According to PBEsol on rescaled r²SCAN geometries, a free-standing 1.24 nm thick (010) film of TiSi2 [Fddd] (with a the shortest axis and c the longest, 18 atomic layers, both faces Si-terminated and cut 0.72 Å above the next Ti layer, with 4.9 Cl atoms/nm² adsorbed in an ordered layer on the top face) (remark: not checked against measurements) has an adsorption energy per Cl atom (against ½ Cl2, negative if bound, without zero-point energy) of -2.44 eV.